DFT results

compound & space group & system & method & remark & surface energy γ [J m⁻²] \\
\hline
CuGeSiP3(1 1 -1) surface & Cm & - & PBEsol & - & 0.77 \\
CoFe2(1 1 6) surface & I4/mmm & - & r2SCAN & - & 2.88 \\
AlGaSb2(01-15) surface & R3m & - & r²SCAN+rVV10 & may be polar & 0.90 \\
ZnNa6O4(21-30) surface & P63mc & - & r²SCAN+rVV10 & - & 0.70 \\
Ca3NCl3(3 1 0) surface & I4132 & - & r2SCAN & - & 0.38 \\
NiSi3P4(1 1 0) surface & I-42m & spin-paired calculation & r2SCAN & may be polar & 0.96 \\
CoIr3 & I4/mmm & (112) surface & r2SCAN & - & 2.40 \\
Au4CuMg3(1 0 4) surface & P4/mmm & - & r2SCAN & - & 0.99 \\
GaPd2La(1 0 1) surface & Pnma & - & PBEsol & - & 1.10 \\
NiNbB2(2 1 0) surface & Pnma & spin-paired calculation & r2SCAN & - & 2.78 \\
La3B2N4(1 0 1) surface & Immm & - & r2SCAN & - & 1.33 \\
Pt5Mg2Ge(0 4 1) surface & Pbam & - & r2SCAN & - & 1.53 \\
InNiHo2(1 0 2) surface & P4/mmm & spin-paired calculation & r2SCAN & - & 1.04 \\
OsV3Ta2(11-22) surface & P63/mmc & - & r2SCAN & - & 3.24 \\
Bi2PbCs2(1 0 0) surface & Ibam & - & r²SCAN+rVV10 & - & 0.23 \\
ZnIr3(0001) surface & P63/mmc & - & r2SCAN & - & 1.86 \\